Computed values

At the PBEsol level, O diffusion along the Σ7 (21-30)[0001] symmetric tilt grain boundary in hcp Ru (remark: the same calculation in r2SCAN missed its lab check) shows a segregation energy from the Ru lattice interior, most stable bulk site as reference (negative = stable segregation) of -2.18 eV.